Calculated properties

| Compound | Space group | Case | Method | Result |
|---|---|---|---|---|
| MnHfSe₃ | Ama2, no. 40 | - | DFT (r2SCAN) | mean Mn spin moment together with the spin it induces in its surroundings 4.89 μB |
| TlHCO₂ (thallium formate) | Pnna, no. 52 | - | r²SCAN shifted to the HSE06 gap | direct absorption onset at α = 1 μm⁻¹ 4.43 eV; computed blueshift of the absorption onset from the bandgap 0.01 eV; direct absorption onset at α = 10 μm⁻¹ 4.75 eV; optical absorption coefficient for vertical transitions at a wavelength of 589 nm 0.00 per μm; maximum theoretical PV efficiency for a 0.5-micrometer-thick absorber (direct absorption only) 0.0 % |
| BaYMnS4 | P-1 | - | DFT (r2SCAN) | ΔE to next VB (same spin) 0.05 eV |
| CsHgF₆ | C2/m, no. 12 | - | DFT (r2SCAN) | cesium electric field gradient (Vzz) -7.11 ×10²¹ V/m²; ηQ(Cs) 0.26; Cs NQCC (absolute value) 0.590 MHz; highest-frequency Cs NQR line 0.125 MHz |
| Sm₃Ru₂Ge₄ | C2/m, no. 12 | Ru-99 Mossbauer data | DFT (r2SCAN) | Ru isomer shift δ (vs. Ru metal) -0.40 mm/s; Ru Mössbauer quadrupole coupling constant e²qQ 0.33 mm/s; ruthenium electric field gradient (Vzz) 4.24 ×10²¹ V/m²; ηQ(Ru) 0.15 |
| La₂CuZn₅ | Cmcm, no. 63 | - | DFT (r2SCAN) | interband imaginary permittivity ε″ at 0.5 eV 103; interband imaginary permittivity ε″ at 0.75 eV 73; interband imaginary permittivity ε″ at 1 eV 46; interband imaginary permittivity ε″ at 1.25 eV 35; interband imaginary permittivity ε″ at 1.5 eV 23; interband imaginary permittivity ε″ at 2 eV 16 |
| Li₂CoF₄ | C2/m, no. 12 | - | hybrid DFT (HSE06) | largest sphere-integrated Co moment magnitude 2.63 μB |
| BaMg₈Zn₄ | I4/mmm, no. 139 | - | DFT (r2SCAN) | CIELAB lightness 91; a* 0.00; CIELAB b* 2; chroma C* 2 |
| Ba₅Sb₃Cl | P6₃/mcm, no. 193 | Sb-121 Mossbauer data | r²SCAN+rVV10 | Sb IS vs. InSb 1.12 mm/s; Sb Mössbauer quadrupole coupling constant e²qQ -2.84 mm/s; antimony electric field gradient (Vzz) 6.47 ×10²¹ V/m²; ηQ(Sb) 0.86 |
| TlMgPO₄·6H₂O | Pmn2₁, no. 31 | - | r²SCAN shifted to the HSE06 gap+SOC | refractive index na at 589 nm 1.62; refractive index nb at 589 nm 1.62; refractive index at 589 nm for light polarized along c 1.63 |
| LaPd₂Ga | Pnma, no. 62 | - | DFT (r2SCAN) | formation energy from the elements -0.9 eV per atom |
| NH₄CaBr₃ | Pnma, no. 62 | - | r²SCAN+rVV10 shifted to the HSE06 gap | refractive index n (λ → ∞) 1.75; ε∞ 3.08; optical constant n at 589 nm 1.78; Δn(λ → ∞) 0.006; optical birefringence at 589 nm 0.006; νd 36 |